AgSnSb (space group #156)
functional: optB88-vdW
average volume per atom: 26.0 Å^3/atom

Ba6O5F (space group #12)
functional: HSE
remark: doubtful: it includes the strain energy of another functional's geometry
formation energy: -2.59 eV atom⁻¹

Fe3Ga2 (space group #166), (10-11) slab, 6.7 Å thick layer
functional: HSE
magnetic moment per atom: 1.69 μB/atom

ordered Mg0.75Zn0.25O (space group #44), (100) slab, 3.5 Å thick layer
functional: vdW-DF-C09
electron affinity (EA): 2.59 eV

W2Mo8Cr (space group #12), (001) slab, 13.4 Å thick layer
functional: r2SCAN+rVV10
D(E) averaged from about 0.2 eV below to about 0.2 eV above EF: 0.747 states/eV per atom

Hf2WAl3 (space group #166)
functional: MACE-MPA-0 (machine-learned potential)
average volume per atom: 17.4 Å^3/atom

Ga2AlN3 (space group #6), neutral gallium vacancy (V_Ga) (site 4 of 4), 48-atom supercell, referenced to the pure elements
functional: r²SCAN
defect formation energy: 7.42 eV

Sr4ZnIn, (110) film, about 8 Å thick, with Al for the outermost In
functional: GGA-PBEsol
mean distance to the closest neighbouring atom: 3.311 angstrom
vertical height h between the lowest and highest atoms: 5.702 angstrom
shortest interatomic distance between a substituted site and the remainder of the film: 3.307 angstrom

BaInP (space group Pnma), (100) surface, 15.2 Å film
functional: HSE
workfunction: 3.50 eV

RuRh2Co2Al5 (space group #8), iron atom occupying an aluminum lattice site (Fe_Al) (next to 6 Al, 3 Co, 4 Rh and 1 Ru), substitution level 1/15
functional: HSE
remark: doubtful: the cells may be in different spin or electronic states, so their differences needn't come from the stated change
substitution energy: 0.43 eV

MgCu6Al (space group #187), neutral magnesium on the copper site (Mg_Cu) (site 2 of 2), 24-atom supercell, referenced to the pure elements
functional: GGA-PBEsol
defect formation energy: 0.55 eV

Si2GeSn (space group Ama2), C substituting for Ge, 1 in 8
functional: HSE
remark: doubtful: it includes the strain energy of another functional's geometry
substitution energy: 2.28 eV

HgBiAs (space group #160), (11-20) slab, 6.0 Å thick layer
functional: SG4
ionization potential (IP): 4.29 eV

TiNi4Cu3 (space group #139), (100) slab, 7.3 Å thick layer
functional: GGA-PBEsol
specific surface energy: 2.26 J/m2

Ni2AgCu5 (space group #25)
functional: r²SCAN
average volume per atom: 11.9 Å^3/atom

Ta2Mn (space group #139), (001) slab, 9.7 Å thick layer
functional: HSE
remark: doubtful: it includes the strain energy of another functional's geometry
specific surface energy: 3.43 J/m2

YPdGa2 (space group #63), (010) slab, 15.0 Å thick layer
functional: PET-MAD-S 1.6 (machine-learned potential)
specific surface energy: 1.24 J/m2

BaAgF6 (space group #12)
functional: MS-PBEl
remark: doubtful: it includes the strain energy of another functional's geometry
formation energy: -1.95 eV atom⁻¹

body-centered cubic Mo
functional: HSE
D(E) averaged from about 0.4 eV below to about 0.4 eV above EF: 0.441 states/eV per atom

FePt5 (space group #189)
functional: v2-sregTM
D(E) averaged from about 0.2 eV below to about 0.2 eV above EF: 0.886 states/eV per atom
spin polarization near EF: -16.92 %
largest single-site spin moment (m_max): 3.317 Bohr magnetons

La3Y5S8 (space group #166), tellurium atom occupying a sulfur lattice site (Te_S) (next to 2 La and 4 Y), substitution level 1/16
functional: r²SCAN
D(E) averaged from about 0.4 eV below to about 0.4 eV above EF: 0.463 states/eV per atom

4Ha-NbSe2, rhodium atom occupying a niobium lattice site (Rh_Nb) (site 2 of 3), substitution level 1/12
functional: rVV10
D(E) averaged from about 0.4 eV below to about 0.4 eV above EF: 0.696 states/eV per atom

RhNi2Al3 (space group #123)
functional: MACE-MPA-0 (machine-learned potential)
remark: without LO-TO splitting
highest optical phonon frequency at Γ: 345 1/cm

MgCu6O8 (space group Fm-3m), neutral O vacancy, 30-atom cell
functional: r²SCAN
D(E) averaged from about 0.4 eV below to about 0.4 eV above EF: 0.458 states/eV per atom

Ca2PtAu (space group Amm2)
functional: HSE
calculated energy band gap: 0.00 eV

CaW2B6 (space group Immm), neutral N interstitial, 27-atom cell
functional: rev-vdW-DF2
D(E) averaged from about 0.4 eV below to about 0.4 eV above EF: 0.266 states/eV per atom

Sc8SnSb5 (space group #82), neutral tin on the antimony site (Sn_Sb) (site 2 of 2), supercell of 28 atoms
functional: HSE
D(E) averaged from about 0.4 eV below to about 0.4 eV above EF: 0.806 states/eV per atom

Sc2CrC2 (space group #12)
functional: r²SCAN
minimum nearest-neighbour distance: 1.839 angstrom

Au3In5Sn (space group #44)
functional: HSE
D(E) averaged from about 0.2 eV below to about 0.2 eV above EF: 0.300 states/eV per atom

MgC2 (space group #136), (100) slab, 15.7 Å thick layer
functional: HSE
electron affinity (EA): 3.89 eV

Hf2TaMoSi2 (space group #26)
functional: GGA-PBEsol
B0: 191 GPa

Ca6NbO8 (space group #225), neutral oxygen vacancy (V_O) (5-fold site), supercell of 30 atoms
functional: TM
D(E) averaged from about 0.4 eV below to about 0.4 eV above EF: 0.375 states/eV per atom